Simulation summary

formula  space group  system  functional  result
Ru2CoNiAl4  No. 166  -  PBEsol  lattice constant a 4.117 Å; lattice constant c 20.15 Å
Fe3MnPtNi  P4mm  (110) surface, 5.4 Å film  BLYP  work function 4.12 eV
Ti3WCN  No. 44  -  PET-OMat-S (machine-learned potential)  lowest optical phonon at the zone centre (negative if imaginary) 147.0 cm⁻¹
NiPtF6  No. 148  -  PBEsol  largest spin moment on one atom 1.630 μB
Ga2AlSb3  No. 156  (11-20) surface, 4.3 Å thick film  LDA  mean distance to the nearest neighbour 2.590 Å; distance between the film's outermost nuclei 2.782 Å; shortest distance between two atoms 2.578 Å
ScAgSn  No. 157  substitutional Al on the Sn site (next to 6 Ag and 3 Sc), substitution level 1/9  MACE-MPA-0 (machine-learned potential)  substitution energy 0.11 eV
tetragonal MgF2  -  neutral vacant Mg site, 24-atom simulation cell, Mg-rich chemical potentials  r²SCAN  defect formation energy 14.00 eV
Co3Cu  No. 221  -  PBE  density of states within about 0.4 eV of the Fermi level 1.145 states/eV per atom; spin polarisation near the Fermi level -73.10 %; shear modulus (Hill average) 81.24 GPa; Young's modulus (Hill average) 212.6 GPa; highest zone-centre vibration of the computed cell 261.6 cm⁻¹; largest spin moment on one atom 1.709 μB